According to HSE06, Mg2Pb3S5 (space group R-3m) (+2% [1-100] uniaxial strain) has a cell volume per atom of 23.0 Å³/atom.

At the HSE03 level, Pd2In3 (space group P-3m1) shows a cell volume per atom of 20.1 Å³/atom.

At the PET-OMAD-S+D3(BJ) (machine-learned potential) level, MgCd5Se6 (space group P3m1) shows a cell volume per atom of 26.9 Å³/atom.

According to PET-OMAD-S (machine-learned potential), Sr2AlNbO6 (space group I4/m) has a cell volume per atom of 11.7 Å³/atom.